crystal; case; theory; remark; smallest-magnitude principal value of the ⁶⁹Ga hyperfine tensor [MHz]; middle principal value of A(⁶⁹Ga) by magnitude [MHz]; ⁶⁹Ga A-tensor eigenvalue of largest magnitude [MHz]
alpha-gallium nitride; pair made of a F interstitial defect and a Mn-for-Ga substitution (F_i–Mn_Ga), charge +2, spin 1/2, about Cs symmetry, nucleus: Ga with 4 N at 1.93 to 2.04 Å, 3.24 Å from the atom with the most spin, mean of 2 alike; HSE06 hybrid DFT; "may be spin-contaminated; the isotropic part lacks core polarization"; 43.9; 44.2; 48.5